## ordered Hf₀.₅Zr₀.₅O₂ in Pc, Y_Hf, polar orthorhombic phase, Hf and Zr in alternate (001) planes, charge +1, spin 1, about C1 symmetry
r2SCAN on HSE06 geometries results
remark: a lower, rearranged state exists; the defect's images may have set the spin's place
total spin population on the Hf atoms: -0.04 electrons
total spin population on the O atoms: 2.08 electrons
total spin population on the Y atoms: 0.00 electrons
total spin population on the Zr atoms: -0.05 electrons